[DFT (PBEsol)] Ba3BeN2S (space group P4/mmm): calculated smallest direct gap = 0.212 eV
[HSEsol] KBeAs (space group P-6m2): calculated smallest direct gap = 1.759 eV, hole mass (harmonic mean over directions) = 0.365 m_e
[r²SCANh] Ga₃N₂P (space group P31m): calculated smallest direct gap = 1.101 eV
[DFT (PBEsol)] IrCsTe₂ (space group R3̄m), +0.75% [0001] uniaxial strain: calculated smallest direct gap = 0.880 eV
[hybrid DFT (HSE06)] Al₆Fe₃Ti₂Hf (space group Imm2): calculated smallest direct gap = 0.980 eV
[TPSSh] InAsO₄ (space group Cmmm): calculated smallest direct gap = 1.218 eV
[DFT (LDA)] LuScNb2O8 (space group I-4m2): calculated smallest direct gap = 3.541 eV
[CAM-B3LYP] Hg₂Cu₄SiGeS₈ (space group Pm), -0.5% [100] uniaxial strain: calculated smallest direct gap = 4.285 eV